Calculated properties

Q: What does HSE06-D3(BJ)//r2SCAN+rVV10 give for the reaction N-SiH(NMe2)2* + N → N-SiH(NMe2)(NMeCH2)* + NH (hydrogen abstraction by a radical; following N-H* + SiH(NMe2)3 → N-SiH(NMe2)2* + HNMe2; the grafted Si is bonded to one NH of the surface) on β-Si3N4(0001) with 6.0 NH2 and 6.0 NH per nm² (1.50 nm² cell) (remark: not checked against measurements)?
A: The E_act (adsorbed reactants → TS) is 0.49 eV, the transition state energy E_TS referenced to the non-interacting reactants is 0.41 eV and the largest energy rise from any state to any later state along the reaction coordinate, including product desorption is 0.49 eV.

Q: What does rev-vdW-DF2//r2SCAN+rVV10 give for the reaction H2S(g) → SH* + H* (dissociative adsorption; SH goes to the Si adatom and H to the Si rest atom) at an adatom and the nearest rest atom (bare Si and bare Si) on clean Si(111)-2×2 with adatoms (1.54 nm² cell) (remark: r2SCAN+rVV10 missed its lab check on barriers)?
A: The barrier height referenced to the adsorbed state is 0.01 eV, the relative energy of the transition state (zero = separated reactants) is -0.35 eV and the activation energy for the back reaction is 1.73 eV.

Task: estimate the HSE06-D3(BJ)//r2SCAN+rVV10 result for the etch step *GaF2 + F2(g) → *GaF2-F + F (on 1 P), where F is shared with Ga (F2 splitting its F-F bond; once the site has reacted with 2 F2) on adsorbate-free GaP(110) (1.25 nm² slab model) (remark: not checked against measurements; a barrierless path may exist; a higher saddle may lie on the way; a lower path may exist; a surface atom is also pulled from its site; the molecule first splits at other atoms; the saddle covers only a later part of the step).
Answer: ΔE‡ relative to the initial state of the path 0.60 eV and transition state energy E_TS referenced to the free reactants -5.84 eV

Q: What does HSE06-D3(BJ)//r2SCAN+rVV10 give for the etch step SOCl2(g) → Cl (on 1 Ga) + SOCl (on 1 As) (SOCl2 breaking its S-Cl bond) on bare GaAs(110) (1.35 nm² cell) (remark: not checked against measurements; a lower path may exist)?
A: The E_act (adsorbed reactants → TS) is 0.13 eV, the transition state energy E_TS referenced to the free reactants is -0.60 eV, the energy barrier for the reverse reaction is 1.25 eV and the overall activation barrier ΔE‡ (largest uphill difference between any state and a subsequent one) is 0.13 eV.